{"formula": "Mg4V2O9", "sg": "P-3c1", "xc": "NEVPT2", "energy of Ni²⁺'s ³T2 band [eV]": 1.099, "energy of Ni²⁺'s ³T1(F) band [eV]": 1.85, "energy of Ni²⁺'s ³T1(P) band [eV]": 3.43}
{"formula": "K4Zn3F10", "sg": "I4/mmm", "case": "ion: Ni2+, site: Zn", "xc": "NEVPT2", "energy of Ni²⁺'s ³T2 band [eV]": 0.97, "energy of Ni²⁺'s ³T1(F) band [eV]": 1.67, "energy of Ni²⁺'s ³T1(P) band [eV]": 3.31}
{"formula": "ordered Hg0.5Zn0.5O", "sg": "R-3m", "xc": "NEVPT2", "energy of Ni²⁺'s ³T2 band [eV]": 1.101, "energy of Ni²⁺'s ³T1(F) band [eV]": 1.85, "energy of Ni²⁺'s ³T1(P) band [eV]": 3.44}
{"formula": "clinoenstatite-type MgGeO3", "xc": "NEVPT2", "energy of Ni²⁺'s ³T2 band [eV]": 1.045, "energy of Ni²⁺'s ³T1(F) band [eV]": 1.77, "energy of Ni²⁺'s ³T1(P) band [eV]": 3.37}
{"formula": "BaLa2MgO5", "sg": "Immm", "xc": "NEVPT2", "energy of Ni²⁺'s ³T2 band [eV]": 0.975, "energy of Ni²⁺'s ³T1(F) band [eV]": 1.88, "energy of Ni²⁺'s ³T1(P) band [eV]": 3.47}
{"formula": "Mg5ZnO6", "sg": "C2/m", "xc": "NEVPT2", "energy of Ni²⁺'s ³T2 band [eV]": 1.144, "energy of Ni²⁺'s ³T1(F) band [eV]": 1.93, "energy of Ni²⁺'s ³T1(P) band [eV]": 3.48}
{"formula": "ilmenite MgTiO3", "xc": "NEVPT2", "energy of Ni²⁺'s ³T2 band [eV]": 0.997, "energy of Ni²⁺'s ³T1(F) band [eV]": 1.69, "energy of Ni²⁺'s ³T1(P) band [eV]": 3.30}
{"formula": "enstatite (MgSiO3)", "xc": "NEVPT2", "energy of Ni²⁺'s ³T2 band [eV]": 1.054, "energy of Ni²⁺'s ³T1(F) band [eV]": 1.79, "energy of Ni²⁺'s ³T1(P) band [eV]": 3.39}
{"formula": "NaMg30AlO32", "sg": "P4/mmm", "xc": "NEVPT2", "energy of Ni²⁺'s ³T2 band [eV]": 1.152, "energy of Ni²⁺'s ³T1(F) band [eV]": 2.02, "energy of Ni²⁺'s ³T1(P) band [eV]": 3.57}
{"formula": "MgCrO4", "sg": "Cmcm", "xc": "NEVPT2", "energy of Ni²⁺'s ³T2 band [eV]": 1.061, "energy of Ni²⁺'s ³T1(F) band [eV]": 1.81, "energy of Ni²⁺'s ³T1(P) band [eV]": 3.42}
{"formula": "Mg6GeO8", "sg": "Fm-3m", "xc": "NEVPT2", "energy of Ni²⁺'s ³T2 band [eV]": 1.108, "energy of Ni²⁺'s ³T1(F) band [eV]": 1.89, "energy of Ni²⁺'s ³T1(P) band [eV]": 3.45}
{"formula": "ZnSb2O4", "sg": "P42/mbc", "case": "ion: Ni2+, site: Zn", "xc": "NEVPT2", "energy of Ni²⁺'s ³T2 band [eV]": 1.05, "energy of Ni²⁺'s ³T1(F) band [eV]": 1.80, "energy of Ni²⁺'s ³T1(P) band [eV]": 3.39}